Simulation summary

When La2PdAu4Ga3 in P-4m2 is calculated with DFT (r2SCAN), the absorption of a small sphere in water (400 to 700 nm) is 25 μm²/μm³ and the absorption of a small sphere in water (700 to 1350 nm) is 5.1 μm²/μm³.